Simulation summary

- the gas-phase dissociation SiHMe(OEt)2 → SiH(OEt)2 + CH3: r2SCAN-D4//ωB97X-D3(BJ) (remark: not checked against measurements) energy required to break the bond at T = 0 K 3.71 eV